Relaxed structures from a DFT study of atomic H adsorbed on Si-terminated IrSi(011) (axes b < a < c) precovered with 5.1 F per nm²

They can include metastable forms and reference structures, such as a clean host or a free molecule. Learned potentials proposed many of the starting structures, and made any amorphous part.

A slab (F8HIr48Si48), relaxed in rev-vdW-DF2 with the first 48 atoms held:
105
Lattice="13.176 0 0 -5.5698 11.9409 0 0 0 22.5" pbc="T T F"
Si 6.923 2.416 6
Si -0.296 2.818 6
Si 2.237 5.401 6
Si 8.194 5.803 6
Si -2.449 8.386 6
Si 3.507 8.788 6
Si 6.04 11.371 6
Si -1.179 11.774 6
Ir 0.398 0.6 6.788
Ir 4.62 2.107 6.788
Ir 8.888 3.585 6.788
Ir -0.066 5.092 6.788
Ir 4.201 6.571 6.788
Ir 8.423 8.078 6.788
Ir -0.485 9.556 6.788
Ir 3.737 11.063 6.788
Ir 6.696 0.194 7.05
Ir 10.963 1.672 7.05
Ir 2.009 3.179 7.05
Ir 6.277 4.657 7.05
Ir -2.677 6.164 7.05
Ir 1.59 7.643 7.05
Ir 5.812 9.15 7.05
Ir -3.096 10.628 7.05
Si 2.703 0.961 7.837
Si 8.66 1.364 7.837
Si 11.193 3.947 7.837
Si 3.973 4.349 7.837
Si 6.506 6.932 7.837
Si -0.713 7.334 7.837
Si 1.82 9.917 7.837
Si 7.777 10.319 7.837
Si 12.434 0.724 8.916
Si 5.215 1.126 8.916
Si 7.747 3.709 8.916
Si 0.528 4.111 8.916
Si 3.061 6.694 8.916
Si 9.018 7.096 8.916
Si -1.625 9.68 8.916
Si 4.331 10.082 8.916
Ir 10.131 0.415 9.704
Ir 1.222 1.894 9.704
Ir 5.444 3.401 9.704
Ir 9.712 4.879 9.704
Ir 0.758 6.386 9.704
Ir 5.025 7.864 9.704
Ir -3.929 9.371 9.704
Ir 0.339 10.849 9.704
Ir 7.505 1.498 9.88
Ir -1.374 2.954 9.874
Ir 2.816 4.485 9.873
Ir 7.116 5.94 9.88
Ir -1.864 7.468 9.882
Ir 2.428 8.928 9.879
Ir 6.619 10.45 9.871
Ir -2.263 11.918 9.924
Si 3.5 2.28 10.69
Si 9.505 2.64 10.698
Si -1.178 5.245 10.698
Si 4.814 5.627 10.702
Si 7.309 8.235 10.691
Si 0.131 8.608 10.705
Si 2.623 11.221 10.703
Si -4.577 11.611 10.689
Si 0.124 2.084 11.922
Si 6.088 2.485 11.926
Si 8.614 5.06 11.926
Si 1.396 5.47 11.928
Si 3.922 8.049 11.928
Si -3.286 8.427 11.902
Si -0.746 11.027 11.91
Si 5.203 11.441 11.929
Ir 6.849 0.254 12.486
Ir 10.96 1.833 12.477
Ir 2.163 3.242 12.481
Ir 6.268 4.815 12.478
Ir -2.522 6.214 12.479
Ir 1.584 7.8 12.485
Ir 5.959 9.207 12.463
Ir -3.065 10.717 12.572
Ir 4.159 1.294 12.678
Ir 8.36 2.821 12.713
Ir -0.527 4.284 12.713
Ir 3.67 5.807 12.715
Ir 7.956 7.264 12.698
Ir -1.001 8.781 12.726
Ir 3.279 10.257 12.713
Ir 7.481 11.774 12.705
Si 9.052 0.607 13.584
Si 1.85 1.013 13.557
Si 4.362 3.583 13.576
Si 10.348 3.972 13.588
Si -0.319 6.567 13.59
Si 5.661 6.963 13.579
Si 8.144 9.543 13.58
Si 0.984 9.947 13.587
H -2.75 10.583 14.134
F 9.217 0.581 15.18
F 1.786 1.117 15.159
F 4.533 3.539 15.172
F 10.259 4.107 15.185
F -0.16 6.537 15.188
F 5.577 7.105 15.176
F 8.248 9.52 15.183
F 0.883 10.093 15.184

A slab (F8HIr48Si48), relaxed in rev-vdW-DF2 with the first 48 atoms held:
105
Lattice="13.176 0 0 -5.5698 11.9409 0 0 0 22.5" pbc="T T F"
Si 6.923 2.416 6
Si -0.296 2.818 6
Si 2.237 5.401 6
Si 8.194 5.803 6
Si -2.449 8.386 6
Si 3.507 8.788 6
Si 6.04 11.371 6
Si -1.179 11.774 6
Ir 0.398 0.6 6.788
Ir 4.62 2.107 6.788
Ir 8.888 3.585 6.788
Ir -0.066 5.092 6.788
Ir 4.201 6.571 6.788
Ir 8.423 8.078 6.788
Ir -0.485 9.556 6.788
Ir 3.737 11.063 6.788
Ir 6.696 0.194 7.05
Ir 10.963 1.672 7.05
Ir 2.009 3.179 7.05
Ir 6.277 4.657 7.05
Ir -2.677 6.164 7.05
Ir 1.59 7.643 7.05
Ir 5.812 9.15 7.05
Ir -3.096 10.628 7.05
Si 2.703 0.961 7.837
Si 8.66 1.364 7.837
Si 11.193 3.947 7.837
Si 3.973 4.349 7.837
Si 6.506 6.932 7.837
Si -0.713 7.334 7.837
Si 1.82 9.917 7.837
Si 7.777 10.319 7.837
Si 12.434 0.724 8.916
Si 5.215 1.126 8.916
Si 7.747 3.709 8.916
Si 0.528 4.111 8.916
Si 3.061 6.694 8.916
Si 9.018 7.096 8.916
Si -1.625 9.68 8.916
Si 4.331 10.082 8.916
Ir 10.131 0.415 9.704
Ir 1.222 1.894 9.704
Ir 5.444 3.401 9.704
Ir 9.712 4.879 9.704
Ir 0.758 6.386 9.704
Ir 5.025 7.864 9.704
Ir -3.929 9.371 9.704
Ir 0.339 10.849 9.704
Ir 7.503 1.491 9.877
Ir -1.374 2.953 9.873
Ir 2.816 4.498 9.868
Ir 7.117 5.943 9.884
Ir -1.871 7.462 9.878
Ir 2.429 8.926 9.875
Ir 6.619 10.449 9.874
Ir 3.337 0.023 9.956
Si 3.493 2.321 10.664
Si 9.503 2.636 10.691
Si -1.179 5.242 10.693
Si 4.82 5.629 10.692
Si 7.304 8.235 10.695
Si 0.132 8.598 10.688
Si 2.629 11.214 10.701
Si -4.561 11.594 10.694
Si 0.111 2.037 11.937
Si 6.053 2.418 11.904
Si 8.584 5.021 11.93
Si 1.372 5.428 11.929
Si 3.917 8.029 11.927
Si -3.311 8.391 11.927
Si -0.774 10.937 11.914
Si 5.184 11.411 11.933
Ir 6.827 0.187 12.47
Ir 10.936 1.805 12.465
Ir 2.161 3.193 12.451
Ir 6.229 4.753 12.473
Ir -2.546 6.168 12.466
Ir 1.571 7.765 12.459
Ir 5.957 9.183 12.473
Ir -3.142 10.709 12.463
Ir 4.13 1.141 12.694
Ir 8.324 2.777 12.69
Ir -0.544 4.24 12.697
Ir 3.645 5.791 12.687
Ir 7.93 7.217 12.69
Ir -1.035 8.723 12.699
Ir 3.266 10.221 12.707
Ir 7.46 11.743 12.704
Si 4.304 3.577 13.541
Si 9.024 0.576 13.575
Si 1.847 0.941 13.593
Si 10.319 3.933 13.576
Si -0.342 6.522 13.581
Si 5.64 6.919 13.571
Si 8.148 9.509 13.582
Si 0.962 9.881 13.58
H 4.69 1.306 14.189
F 4.458 3.525 15.138
F 9.189 0.555 15.172
F 1.73 1.093 15.185
F 10.228 4.058 15.174
F -0.164 6.496 15.175
F 5.548 7.058 15.168
F 8.3 9.481 15.18
F 0.862 10.026 15.175
